rhombohedral Li3AuS2 in R-3c by r2SCAN+rVV10 => formation energy from the elements -1.10 eV per atom
tetragonal KMn2SbSe in I4mm by r2SCAN+rVV10 => largest atomic magnetic moment 4.05 Bohr magnetons, magnetization 0.00 T, energy of the lowest non-ferromagnetic order relative to the ferromagnetic state -390 meV per magnetic atom
hexagonal SrAuZn in P-6m2 by PBEsol => ρ_calc 7.99 g/cm3, density of states at the Fermi level 0.53 per eV per atom
InGeHSe4 in P2 by r2SCAN+rVV10 => total magnetic moment per atom 0.00 μB/atom